{"formula": "Mn3Pd7", "sg": "C2/m", "xc": "DFT-r2SCAN", "mean atomic volume [Å³/atom]": 14.9}
{"formula": "LiRhIn2", "sg": "Fm-3m", "case": "(111) surface", "xc": "DFT-PBEsol", "E_vac − EF [eV]": 3.61}
{"formula": "WZnSrBaO6", "sg": "F-43m", "xc": "r²SCAN+rVV10", "crystal density [g/cm3]": 7.35, "signed distance to the hull of all other phases (positive above) [meV per atom]": 13, "E_coh [eV/atom]": 5.87}
{"formula": "Sr5Mn5O13", "sg": "P4/m", "case": "(001) surface", "xc": "r²SCAN+rVV10", "remark": "may be polar", "specific surface energy [J/m^2]": 1.41}
{"formula": "NbCaN2", "sg": "R-3m", "xc": "DFT-r2SCAN", "bulk modulus [GPa]": 206}
{"formula": "rock-salt RbI", "sg": "Fm-3m", "case": "(210) surface plane", "xc": "DFT-r2SCAN", "specific surface energy [J/m^2]": 0.15}
{"formula": "CaLi2SiO4", "sg": "Pmn21", "xc": "r²SCAN+rVV10", "crystal density [g/cm3]": 2.87, "signed distance to the hull of all other phases (positive above) [meV per atom]": 14, "E_coh [eV/atom]": 5.64}
{"formula": "NiAuBi2", "sg": "P-3m1", "xc": "r²SCAN+rVV10", "shear modulus [GPa]": 28, "Young's modulus [GPa]": 76}
{"formula": "CaGe2B2O8", "sg": "P-1", "case": "(1-10) surface plane", "xc": "r²SCAN+rVV10", "specific surface energy [J/m^2]": 0.78}
{"formula": "In2MgGeN4", "sg": "Pc", "xc": "DFT-HSE06", "computed energy band gap [eV]": 2.16}
{"formula": "Nb2Ta3B6", "sg": "Cmmm", "case": "(151) surface plane", "xc": "DFT-r2SCAN", "specific surface energy [J/m^2]": 3.16}
{"formula": "HfTeSe", "sg": "P21/m", "xc": "r²SCAN+rVV10", "mean atomic volume [Å³/atom]": 28.6}